Crystal & Space group & Functional & Average distance from the Nb site to its 12 nearest neighbors [Å] \\
\hline
NbAu6Ag & C2/m & r2SCAN & 2.891 \\
Fe3Nb2Ni4 & C2/m & PBEsol & 2.575 \\
NbNi3 & P21/m & r2SCAN & 2.578 \\